ωB97M-V//ωB97X-D3(BJ) predicts that the gas-phase ion-pair formation e⁻ + IrMeF → IrMe⁺ + F⁻ + e⁻ (remark: not checked against measurements; a ground state's spin is unsure) has a reaction threshold energy from thermochemistry at 0 K of 9.04 eV.

B2GP-PLYP-D3(BJ)//ωB97X-D3(BJ) predicts that the gas-phase dissociative electron attachment e⁻ + SnFI2 → SnFI⁻ + I (remark: not checked against measurements) has a reaction threshold energy from thermochemistry at 0 K of -0.67 eV.

CCSD(T)//ωB97X-D3(BJ) predicts that the gas-phase electron-impact dissociative ionization Hf(O)H2 + e⁻ → H⁺ + Hf(O)H + 2e⁻ (remark: not checked against measurements) has a reaction threshold energy from thermochemistry at 0 K of 16.62 eV.

B2GP-PLYP-D3(BJ)//ωB97X-D3(BJ) gives the gas-phase DEA reaction RuCl3(OH) + e⁻ → RuCl2(OH)⁻ + Cl (remark: not checked against measurements) a reaction threshold energy from thermochemistry at 0 K of -0.28 eV.